Simulation summary

When ordered Ta2Al0.5Ga0.5 [I422, no. 97] is calculated with PET-MAD-S 1.6 (machine-learned potential), the heat of formation is -0.3 eV per atom.
When ordered Al0.25In0.75OCl [Fmm2, no. 42] is calculated with r2SCAN+D4 (remark: doubtful: it includes the strain energy of another functional's geometry), the alloy formation enthalpy from the Pmmn parent compounds InOCl and AlOCl is 32.73 meV atom⁻¹.
When iron germanide (Fe5Ge) [Cmmm, no. 65] is calculated with DFT-HSE06, the calculated bandgap energy is 0.0 eV.
We ran HSE03 on intermetallic Y4RuNi [I422, no. 97] and found that its calculated bandgap energy is 0.0 eV.